1. Zr2CoAs2 [P6_3/mmc, #194]: GGA-PBEsol net magnetization 0.1 μB per atom
2. TaRu2 [P6_422, #181], at 4 GPa: r²SCAN volumetric change -1.434 %
3. WCr2PtC [P4/mmm], on the lattice of WCr2PtN: GGA-PBEsol density of states within about 0.4 eV of the Fermi energy 0.908 states/eV per atom, GH 170.9 GPa, Young's modulus (Voigt–Reuss–Hill average) 429.8 GPa, largest local magnetic moment (spin contribution) 0.634 μ_B, ν_VRH 0.257, longitudinal sound speed in the polycrystalline material 6.156 km/s
4. V6CrMn [Cmmm], at 5 GPa: GGA-PBEsol average volume per atom 12 Å^3/atom
5. Fe8Co4PbGe3 [P-43m, #215]: HISS net magnetization 1.9 μB per atom
6. TiNi2Si3 [R3m, #160], at 4.5 GPa: r²SCAN unit-cell parameter a 3.802 Å, unit cell dimension c 19.10 Å, mass density 5.198 g/cm3, average nearest-neighbor distance 2.323 Å, shortest Si nearest-neighbour distance 2.298 Å, first-shell Si bond distance (max.) 2.728 Å
7. Ta5Sb [P-62m, #189]: AM05 density of states within about 0.2 eV of the Fermi energy 0.955 states/eV per atom
8. NaTaI6 [C2/m], +2% biaxial strain in the (010) plane, other dimensions held: r2SCAN+D3(BJ) ΔE vs. the undeformed cell 2.966 meV atom⁻¹, average in-plane stress (tensile positive) 0.577 GPa